ordered Sc0.625In0.375N (P2/m, No. 10), neutral nitrogen monovacancy (V_N) (site 2 of 4), 32-atom simulation cell, with respect to the elemental phases
functional: r²SCAN+D3(BJ)-ATM
ΔE_f: 3.16 eV

ZnPd2Fe (P4/mmm, No. 123), (1 1 0) face, thickness t = 5.9 Å
functional: WC
remark: doubtful: it includes the strain energy of another functional's geometry
surface energy γ: 2.01 J m⁻²

NiSrTeO6 (P312, No. 149), (11-20) face, thickness t = 5.0 Å
functional: HSE06
VBM depth below vacuum: 8.22 eV

AlBaGeF (P4/nmm, No. 129), (1 0 1) face, thickness t = 11.6 Å
functional: r²SCAN+SOC
remark: doubtful: it includes the strain energy of another functional's geometry
surface energy γ: 0.70 J m⁻²

V2BaP2 (I4/mmm, No. 139), molybdenum substituting for vanadium (Mo_V), 1 in every 10 substituted
functional: r²SCAN
substitution energy E_sub: 0.40 eV

Hg2Zn3Se4Te (R3m), (010) surface, 8.4 Å film
functional: rev-vdW-DF2
VBM depth below vacuum: 5.52 eV

PtPd2Al (I4/mcm)
functional: r²SCAN+SOC
remark: doubtful: it includes the strain energy of another functional's geometry
formation enthalpy: -0.67 eV per atom

NiRb2F4 (I4/mmm, No. 139), iron substituting for nickel (Fe_Ni), 1 in every 4 substituted
functional: MS-PBEl
computed width of the largest electronic gap close to E_F: 1.522 eV
computed E_LUMO − E_HOMO: 0.984 eV

NiSbO2 (C222_1, No. 20), (1 1 0) face, thickness t = 8.8 Å
functional: r²SCAN
near-Fermi-level density of states (DOS, window half-width ≈ 0.2 eV): 0.122 states/eV per atom
near-E_F spin polarization: -62.98 %
largest atomic spin magnetic moment: 1.019 Bohr magnetons

La7In (Fm-3m), neutral In-on-La antisite (next to 2 In and 10 La), 32-atom cell
functional: LDA
near-Fermi-level density of states (DOS, window half-width ≈ 0.4 eV): 1.339 states/eV per atom

Rb3KCl8F4 (I4/mmm, No. 139)
functional: PBEsol
formation enthalpy: -1.43 eV per atom

ZnIn2SiO6 (R-3), Cd substituting for Zn, 1 in 4
functional: MACE-MPA-0 (machine-learned potential)
substitution energy E_sub: 0.97 eV

Cu5Ag2Ni (Pmmm, No. 47), platinum substituting for copper (Pt_Cu) (next to 2 Ag and 10 Cu), 1 in every 20 substituted
functional: r²SCAN
near-Fermi-level density of states (DOS, window half-width ≈ 0.4 eV): 0.412 states/eV per atom

SnGeSi (P-3m1, No. 164), neutral tin-on-silicon antisite defect (Sn_Si), cell size N_atoms = 24
functional: HSEsol
near-Fermi-level density of states (DOS, window half-width ≈ 0.4 eV): 0.155 states/eV per atom

W14TaZr (Cmmm, No. 65)
functional: BEEF-vdW
near-Fermi-level density of states (DOS, window half-width ≈ 0.4 eV): 0.417 states/eV per atom

Ir2La3 (R-3, No. 148), barium substituting for lanthanum (Ba_La) (14-fold site), 1 in every 18 substituted
functional: PET-MAD-S 1.6 (machine-learned potential)
substitution energy E_sub: 0.99 eV

ZrO2 (Pca21), Cd substituting for Zr, 12.5% Cd
functional: HSE06
computed width of the largest electronic gap close to E_F: 3.781 eV
computed E_LUMO − E_HOMO: 0.972 eV
total magnetization of the cell: 2 Bohr magnetons
largest atomic spin magnetic moment: 0.540 Bohr magnetons
measured: undoped ZrO2 (phase not stated): band gap = 5.8 eV (indirect)

Hf3Zr4TaN8 (R-3m), Sc substituting for Zr (site 1 of 2), 1 in 8
functional: PBEsol
substitution energy E_sub: -0.68 eV

CuRhCa3 (P2_1/m, No. 11)
functional: r²SCAN
a: 7.754 Å
lattice parameter b: 4.256 Å
lattice parameter c: 8.147 Å
D_calc: 3.856 g/cm^3
mean nearest-neighbour (NN) spacing: 2.828 Å
interaxial angle β in the conventional cell: 113.3 degrees

Ga3PtPd4Ce2 (P-4m2, No. 115)
functional: r²SCAN
remark: doubtful: the cells may be in different spin or electronic states, so their differences needn't come from the stated change
total magnetic moment per atom: 0.16 μB/atom

TaNb2TiC4 (P4/mmm, No. 123), neutral carbon monovacancy (V_C) (next to 2 Nb, 2 Ta and 2 Ti), cell size N_atoms = 32
functional: HSE06
near-Fermi-level density of states (DOS, window half-width ≈ 0.4 eV): 0.270 states/eV per atom

NbRu2Al (Fm-3m)
functional: LDA
near-Fermi-level density of states (DOS, window half-width ≈ 0.4 eV): 0.135 states/eV per atom

Bi2CaLi2Na2 (R-3m, No. 166)
functional: MS0
computed smallest direct gap: 0.563 eV

Zr3NbN4 (R-3m), (11-20) surface, 8.0 Å film
functional: PBEsol
surface energy γ: 2.84 J m⁻²

V4In2CN (P-3m1), (10-10) surface, 10.3 Å film
functional: PBEsol
mean nearest-neighbour (NN) spacing: 2.175 Å
vertical distance between the film's topmost and bottommost nuclei: 10.08 Å
separation of the closest pair of atoms: 1.881 Å

GaBNP (C2/m, No. 12), 2D sheet, 2-layer slab
functional: HISS+SOC
computed smallest direct gap: 3.494 eV

CuAu3 (Pm-3m, No. 221), tin substituting for gold (Sn_Au), 1 in every 24 substituted
functional: HISS
near-Fermi-level density of states (DOS, window half-width ≈ 0.4 eV): 0.234 states/eV per atom

chalcopyrite CdGeP2 (I-42d), Zn substituting for Ge, 1 in 8
functional: OFR2
remark: doubtful: it includes the strain energy of another functional's geometry
substitution energy E_sub: 1.05 eV

ZnNiLa2O6 (C2/m, No. 12), neutral zinc monovacancy (V_Zn), 40-atom simulation cell, with respect to the elemental phases
functional: r²SCAN
ΔE_f: 5.51 eV

RuZn4 (I4/m)
functional: MACE-MPA-0 (machine-learned potential)
lowest optical phonon frequency at Γ (imaginary shown as negative): 95.83 cm-1

Ga2InPt3La3 (Amm2, No. 38)
functional: BEEF-vdW
formation enthalpy: -1.00 eV per atom

Ga4NP2As (P3m1), (11-20) surface, 9.3 Å film
functional: HSE06
remark: doubtful: the cells may differ in a second way, such as a distortion that only some of them made, so their differences needn't come from the stated change
computed energy band gap: 1.84 eV